4H-SiC(0001), with one OH on each top Si atom, ordered monolayer of the aminosilane C16H37NSi (O-H* + R-SiMe2(NMe2) → O-SiMe2R* + HNMe2, R = dodecyl) by rev-vdW-DF2 (remark: not checked against measurements; on the hexagonally stacked one of this polytype's two terraces; a small difference, which magnifies errors) => energy change per molecule added on taking the packing density from 2.04 to 2.44 per nm² (negative if energy is released) 0.3 eV
clean rutile SnO2(110), ordered monolayer of the amine C8H19N (R-NH2 → RNH2*, R = octyl) by r²SCAN+rVV10 on rev-vdW-DF2 geometries (remark: not checked against measurements; sensitive to the slab's thickness; a small difference, which magnifies errors) => energy change per molecule added on taking the packing density from 2.33 to 3.11 per nm² (negative if energy is released) -1.9 eV
Si(111), with one OH on each top Si atom, ordered monolayer of the aminosilane C10H17NSi (O-H* + R-SiMe2(NMe2) → O-SiMe2R* + HNMe2, R = phenyl) by r²SCAN+rVV10 on rev-vdW-DF2 geometries (remark: not checked against measurements; a small difference, which magnifies errors) => energy change per molecule added on taking the packing density from 2.23 to 2.61 per nm² (negative if energy is released) -0.5 eV
bare Al(111), ordered monolayer of the amine C8H19N (R-NH2 → RNH2*, R = octyl) by optB88-vdW on rev-vdW-DF2 geometries (remark: not checked against measurements; a thicker slab binds a little more weakly; a small difference, which magnifies errors) => energy change per molecule added on taking the packing density from 3.63 to 4.15 per nm² (negative if energy is released) -1.1 eV, energy change per molecule added on taking the packing density from 4.15 to 4.84 per nm² (negative if energy is released) -1.2 eV
clean rutile TiO2(110), ordered monolayer of the carboxylic acid C7H6O2 (R-COOH → RCOO* + H*, R = phenyl, H* on a surface anion) by r²SCAN+rVV10 on rev-vdW-DF2 geometries (remark: not checked against measurements; sensitive to the slab's thickness; a small difference, which magnifies errors; at one density or more, not every molecule is bonded to the surface; at one density or more, protons moved, so the layer isn't quite the equation's product) => energy change per molecule added on taking the packing density from 3.49 to 5.23 per nm² (negative if energy is released) -1.3 eV
clean Au(111) single-crystal surface, ordered monolayer of the thiol C11H22S (R-SH → RS* + ½ H2, R = undec-10-enyl) by r²SCAN+rVV10 on rev-vdW-DF2 geometries (remark: not checked against measurements; without the metal adatoms that real thiolates bind; without the herringbone reconstruction; a small difference, which magnifies errors) => energy change per molecule added on taking the packing density from 3.92 to 4.58 per nm² (negative if energy is released) -1.4 eV, energy change per molecule added on taking the packing density from 4.58 to 5.49 per nm² (negative if energy is released) -0.7 eV
clean Cu(110) single-crystal surface, ordered monolayer of the carboxylic acid C19H38O2 (R-COOH → RCOO* + ½ H2, R = octadecyl) by rev-vdW-DF2 (remark: not checked against measurements; a thicker slab binds a little more weakly; a small difference, which magnifies errors) => energy change per molecule added on taking the packing density from 3.72 to 4.46 per nm² (negative if energy is released) -2.9 eV, energy change per molecule added on taking the packing density from 4.46 to 5.58 per nm² (negative if energy is released) -2.0 eV
bare TiC(100), ordered monolayer of the thiol C18H38S (R-SH → RS* + ½ H2, R = octadecyl) by BEEF-vdW on rev-vdW-DF2 geometries (remark: not checked against measurements; a small difference, which magnifies errors) => energy change per molecule added on taking the packing density from 3.57 to 4.29 per nm² (negative if energy is released) 0.7 eV, energy change per molecule added on taking the packing density from 4.29 to 5.36 per nm² (negative if energy is released) -1.4 eV
clean β-Mo2N(001), ordered monolayer of the thiol C18H38S (R-SH → RS* + ½ H2, R = octadecyl) by r²SCAN+rVV10 on rev-vdW-DF2 geometries (remark: not checked against measurements; r2SCAN+rVV10's magnetism here may be an artefact; the uncoated surface has a lower, rebuilt form; a small difference, which magnifies errors) => energy change per molecule added on taking the packing density from 3.69 to 5.54 per nm² (negative if energy is released) -3.1 eV
clean W(110) single-crystal surface, ordered monolayer of the carboxylic acid C12H22O2 (R-COOH → RCOO* + ½ H2, R = undec-10-enyl) by r²SCAN+rVV10 on rev-vdW-DF2 geometries (remark: not checked against measurements; a small difference, which magnifies errors; at one density or more, a carboxylate has bent over, and binds through its carbon too) => energy change per molecule added on taking the packing density from 3.54 to 4.04 per nm² (negative if energy is released) -2.4 eV, energy change per molecule added on taking the packing density from 4.04 to 4.72 per nm² (negative if energy is released) -3.5 eV
bare Ru(10-10), ordered monolayer of the phosphonic acid C12H27O3P (R-PO(OH)2 → RPO3H* + ½ H2, R = dodecyl) by r²SCAN+rVV10 on rev-vdW-DF2 geometries (remark: not checked against measurements; a small difference, which magnifies errors) => energy change per molecule added on taking the packing density from 3.49 to 4.36 per nm² (negative if energy is released) -3.8 eV
clean Ag(111) single-crystal surface, ordered monolayer of the sulfonic acid C12H26O3S (R-SO3H → RSO3* + ½ H2, R = dodecyl) by optB88-vdW on rev-vdW-DF2 geometries (remark: not checked against measurements; a small difference, which magnifies errors) => energy change per molecule added on taking the packing density from 3.47 to 3.97 per nm² (negative if energy is released) -2.4 eV, energy change per molecule added on taking the packing density from 3.97 to 4.63 per nm² (negative if energy is released) -2.5 eV
bare AlN(10-10), ordered monolayer of the carboxylic acid C13H26O2 (R-COOH → RCOO* + H*, R = dodecyl, H* on a surface anion) by r²SCAN+rVV10 on rev-vdW-DF2 geometries (remark: not checked against measurements; a small difference, which magnifies errors) => energy change per molecule added on taking the packing density from 2.59 to 3.24 per nm² (negative if energy is released) -6.0 eV, energy change per molecule added on taking the packing density from 3.24 to 4.32 per nm² (negative if energy is released) -3.2 eV
clean Ni(111) single-crystal surface, ordered monolayer of the amine C4H11N (R-NH2 → RNH2*, R = butyl) by r²SCAN+rVV10 on rev-vdW-DF2 geometries (remark: not checked against measurements; a small difference, which magnifies errors) => energy change per molecule added on taking the packing density from 3.85 to 4.81 per nm² (negative if energy is released) -1.0 eV, energy change per molecule added on taking the packing density from 4.81 to 5.50 per nm² (negative if energy is released) -0.6 eV
clean (110) facet of RuAl, ordered monolayer of the alcohol C18H38O (R-OH → RO* + ½ H2, R = octadecyl) by optB88-vdW on rev-vdW-DF2 geometries (remark: not checked against measurements; r2SCAN+rVV10's magnetism here may be an artefact; a small difference, which magnifies errors) => energy change per molecule added on taking the packing density from 3.19 to 3.99 per nm² (negative if energy is released) -3.5 eV, energy change per molecule added on taking the packing density from 3.99 to 5.32 per nm² (negative if energy is released) -3.1 eV
clean Re(0001) single-crystal surface, ordered monolayer of the amine C18H39N (R-NH2 → RNH2*, R = octadecyl) by r²SCAN+rVV10 on rev-vdW-DF2 geometries (remark: not checked against measurements; a small difference, which magnifies errors) => energy change per molecule added on taking the packing density from 3.81 to 4.36 per nm² (negative if energy is released) -1.2 eV, energy change per molecule added on taking the packing density from 4.36 to 5.08 per nm² (negative if energy is released) -1.7 eV